* AuMn (Pm$\bar{3}$m): LDA (VWN) (remark: not the ground state) density of states within about 0.2 eV of the Fermi level 0.715 states/eV per atom, mean Fermi velocity 5.487 10⁵ m/s, spin polarisation near the Fermi level -54.07 %, largest spin moment on one atom 3.757 μB [experiment: AuMn (phase not stated): ordered moment = 4.6 μB (for Mn, neutron diffraction)]
* GeZrO$_{3}$ (P4mm): GGA-PBEsol volume 13.8 Å³ per atom